Simulation summary

Formula & Case & Method & Remark & Adsorption energy E$_{ads}$ (negative = exothermic) [eV] \\
\hline
C2H6 adsorbed on bare Cu(111) & coverage 1.14 per nm², intact & rev-vdW-DF2 & the same calculation in r2SCAN+rVV10 missed its lab check & -0.20 \\